Computed values

## YNi₂SiP (I4mm, no. 107), (100) surface plane, 3.9 Å thick layer
vdW-DF-cx results
surface energy γ: 2.1 J m⁻²

## BeCdSe₂ (Pmc2₁, no. 26), (010) surface plane, 13.9 Å thick layer
r²SCAN+D3(BJ)-ATM results
surface energy γ: 0.6 J m⁻²

## wolframite-type magnesium molybdate (P2/c, no. 13), (110) surface plane, 7.2 Å thick layer
DFT-r2SCAN results
surface energy γ: 0.8 J m⁻²

## Ba2CuP2O8 (C2/m), (001) surface, 19.8 Å film
vdW-DF-cx results
remark: not the ground state; doubtful: it includes the strain energy of another functional's geometry
surface energy γ: 0.5 J m⁻²

## rock-salt potassium bromide, (001) surface plane, 9.8 Å thick layer
WC results
surface energy γ: 0.1 J m⁻²

## MnNiSn (F4̄3m, no. 216), (110) surface plane, 10.2 Å thick layer
optB86b-vdW results
remark: doubtful: it includes the strain energy of another functional's geometry
surface energy γ: 1.5 J m⁻²

## CoPt₂ (I4/mmm, no. 139), (100) surface plane, 6.7 Å thick layer
DFT-r2SCAN results
surface energy γ: 2.1 J m⁻²

## Ta₂NbWC₃ (R3m, no. 160), (112̄0) surface plane, 6.2 Å thick layer
PET-MAD-S 1.6 (machine-learned potential) results
surface energy γ: 3.5 J m⁻²

## In3AsSSe2 (Pmn21), (100) surface, 8.2 Å film
DFT-PBEsol results
surface energy γ: 0.4 J m⁻²

## HgAs₂ (P3̄m1, no. 164), (101̄1) surface plane, 13.9 Å thick layer
sX-LDA results
remark: doubtful: it includes the strain energy of another functional's geometry
surface energy γ: 0.6 J m⁻²

## Ti₃Se (I4̄, no. 82), (110) surface plane, 14.2 Å thick layer
SevenNet-l3i5 (machine-learned potential) results
surface energy γ: 1.1 J m⁻²

## Mg₇Zn₂Al₂ (C2/m, no. 12), (010) surface plane, 8.2 Å thick layer
DFT-HSE06 results
remark: doubtful: it includes the strain energy of another functional's geometry
surface energy γ: 0.8 J m⁻²

## Nb3Al2 (P4/mbm), (100) surface, 7.0 Å film
PET-MAD-S 1.6 (machine-learned potential) results
surface energy γ: 2.6 J m⁻²

## CaRhP (P2₁3, no. 198), (001) surface plane, 9.2 Å thick layer
DFT-HSE06 results
remark: doubtful: it includes the strain energy of another functional's geometry
surface energy γ: 1.4 J m⁻²

## pyrite platinum pernitride, (001) surface plane, 12.0 Å thick layer
DFT-r2SCAN results
surface energy γ: 2.3 J m⁻²

## Nb₅V (C2/m, no. 12), (100) surface plane, 4.8 Å thick layer
DFT-PBEsol results
surface energy γ: 2.4 J m⁻²

## Cs₅AgBr₄ (I4/mmm, no. 139), (110) surface plane, 14.5 Å thick layer
DFT-r2SCAN results
surface energy γ: 0.1 J m⁻²

## YAuSi (P6̄2m, no. 189), (101̄0) surface plane, 18.0 Å thick layer
DFT-r2SCAN results
surface energy γ: 1.6 J m⁻²

## K₂NiO₂ (I4/mmm, no. 139), (110) surface plane, 5.5 Å thick layer
PET-OMat-S (machine-learned potential) results
surface energy γ: 0.2 J m⁻²

## Hf₃Zr₂C₂N₃ (I4mm, no. 107), (110) surface plane, 6.8 Å thick layer
SevenNet-0 (machine-learned potential) results
surface energy γ: 1.4 J m⁻²

## CrPdP (P-62m), (10-10) surface, 16.4 Å film
SevenNet-0 (machine-learned potential) results
surface energy γ: 0.9 J m⁻²

## Sc₃GeS₂ (P3̄m1, no. 164), (112̄0) surface plane, 7.4 Å thick layer
MACE-MPA-0 (machine-learned potential) results
surface energy γ: 1.1 J m⁻²

## CaPdIn2 (Cmcm), (001) surface, 3.9 Å film
LDA (VWN) results
remark: doubtful: it includes the strain energy of another functional's geometry
surface energy γ: 1.2 J m⁻²

## Sc3Rh (Pnma), (010) surface, 8.4 Å film
HSE12s results
remark: doubtful: it includes the strain energy of another functional's geometry
surface energy γ: 1.4 J m⁻²